Computed values

K3CeSb2S8 in P2_1/c by DFT (PBEsol) -> mean distance from the Sb site to its 4 nearest neighbours 2.359 Å
InGaSbAs in Pm by r2SCAN meta-GGA -> mean distance from the Sb site to its 4 nearest neighbours 2.714 Å